Calculated properties

AlOs (space group Pm-3m), Ar at a vacancy trap on the Al sublattice, Ar coordination: 7 Al + 4 Os, one Os atom shifted from Os site to Al site by r²SCAN → net Bader charge of argon -0.30 e, argon atomic volume V from Bader partitioning 14.9 Å^3
beta-trisilicon tetranitride, substitutional Hf impurity at the Si site paired with a substitutional Mg impurity at the Si site (Hf_Si–Mg_Si), total magnetic moment 0 μB for q = 0 and 1 μB for q = -1 by r²SCAN (remark: this method missed its lab check) → E(0/-) - E_VBM 0.02 eV, E_CBM - E(0/-) 4.97 eV
CH3CHCH2 on Al/Cu-terminated θ-CuAl2(101) by r2SCAN+rVV10//rev-vdW-DF2 (remark: the same calculation in rev-vdW-DF2 missed its lab check) → adsorption energy ΔE_ads (exothermic negative) -0.49 eV, ΔE_form (ref. CH4(g) and H2(g)) 2.68 eV
gas-phase reaction MoCp2 + cyclo[NHSiH2NHSiH2] → MoH(cyclo[NSiH2NHSiH2])Cp2, second reactant: a molecular model of a silazane ring of two Si; surface modeled: silicon nitride by ωB97M-V//ωB97X-D3(BJ) (remark: not checked against measurements; a structure keeps a stray imaginary mode) → enthalpy barrier at 298 K with respect to the free reactants on the triplet potential energy surface 136.1 kJ mol⁻¹
gaseous GeOBr2, name: dibromooxogermanium by binary-encounter-Bethe (BEB) theory on G0W0 levels//ωB97X-D3(BJ) (remark: not checked against measurements) → electron-impact TICS at 12 eV 0.204 Å², electron-impact TICS at 15 eV 2.01 Å², electron-impact TICS at 20 eV 5.14 Å², electron-impact TICS at 30 eV 9.10 Å², electron-impact TICS at 50 eV 12.1 Å², electron-impact TICS at 70 eV 12.5 Å²
vitreous SnO2, reaction Sn-O + CH3OH → Sn-OCH3 + H-O of one molecule with one Sn-O bond, at one 2.09 Å bond picked for a low product, with the attacked Sn bonded to 6 O, and the leaving O to 3 Sn at angles of 106° and 124° to the bond, at the transition state by r2SCAN+rVV10 (remark: a learned potential made the glass; a higher saddle may lie on the way) → atoms-in-molecules (AIM) charge on the Sn undergoing attack 2.55 e, leaving O Bader charge -1.30 e, Bader charge of the oxygen from the molecule -1.21 e, Bader charge on the transferred H atom 0.66 e
amorphous phase of In-Ga-Zn-O with 2:3:1 cation stoichiometry, O atom (bonded to 1 In and 2 Ga; 3.52 Å from the defect) at an O vacancy holding one H (charge -1; as H on metal; the missing O was bonded to 1 In and 2 Ga; nearest metals In at 1.8 Å, Ga at 1.8 Å, Ga at 2.4 Å, Zn at 2.8 Å and In at 2.9 Å) by HSE06 on r2SCAN geometries (remark: such values missed their lab check; a learned potential made the glass; metals trap two of the electrons, and in HSE06 such forms are almost never as stable as charge +1) → C_Q(¹⁷O) 5.94 MHz
RuF5(ads) → RuF4(ads) + F(ads) on Ru(0001) at a Zn precoverage of 15.7 nm⁻², A = 1.02 nm² by harmonic transition-state theory on r2SCAN+rVV10//rev-vdW-DF2 (remark: the same calculation in rev-vdW-DF2 missed its lab check on clean surfaces' barriers; may be too fast, as any rise to the separated fragments isn't counted) → common logarithm of the reaction probability per molecule striking the surface from the gas at 300 °C 0.0